First-principles data

InGaZnO₄ (amorphous, low density, 5.53 g/cm³), O atom (neighbours Ga at 1.86 Å (which has 4 O), Zn at 1.86 Å (4 O), Ga at 1.90 Å (4 O)), defect-free, quenched sample 6, 1 eV broadening, energy scale calibrated to ZnO's measured peak by r2SCAN with half a core hole (remark: such values missed their lab check; a learned potential made the glass) → rising-edge energy at 0.25 Mb in the O K-edge absorption spectrum 532.47 eV, intensity-weighted mean energy of the O K-edge absorption (528–548 eV) 539.21 eV, position of the 1st of 3 absorption peaks at the O K edge 534.5 eV, energy of the 2nd of 3 maxima in the oxygen K-edge X-ray absorption spectrum 537.6 eV, energy of the 3rd of 3 peaks in the O K-edge XAS spectrum 546.9 eV